{"formula": "SnGe2Se2Te", "sg": "Cmc21", "case": "(110) surface, 17.1 Å film", "xc": "DFT-r2SCAN", "surface energy [J/m²]": 0.07}
{"formula": "Mo2C (dimolybdenum carbide)", "sg": "Pnnm, #58", "case": "(001) surface, 10.5-Å-thick slab", "xc": "HISS", "remark": "doubtful: it includes the strain energy of another functional's geometry", "surface energy [J/m²]": 3.50}
{"formula": "RbAgHgSe2(010) surface", "sg": "C2/m, #12", "case": "6.6-Å-thick slab", "xc": "SevenNet-0 (machine-learned potential)", "surface energy [J/m²]": 0.14}
{"formula": "Ra2TlTaO6", "sg": "Fm-3m", "case": "(110) surface, 9.0 Å film", "xc": "DFT-r2SCAN", "surface energy [J/m²]": 1.15}
{"formula": "LaPd4Sn2(100) surface", "sg": "P42/mnm, #136", "case": "12.0-Å-thick slab", "xc": "WC", "remark": "doubtful: it includes the strain energy of another functional's geometry", "surface energy [J/m²]": 1.44}
{"formula": "RbSbO2(001) surface", "sg": "C2/c, #15", "case": "4.7-Å-thick slab", "xc": "DFT-r2SCAN", "surface energy [J/m²]": 0.28}
{"formula": "Ti3Nb2Al2(0001) surface", "sg": "R-3m, #166", "case": "20.0-Å-thick slab", "xc": "DFT (LDA)", "surface energy [J/m²]": 2.74}
{"formula": "ZrTi4Mn(110) surface", "sg": "C2/m, #12", "case": "7.8-Å-thick slab", "xc": "DFT-HSE06", "remark": "doubtful: it includes the strain energy of another functional's geometry", "surface energy [J/m²]": 1.94}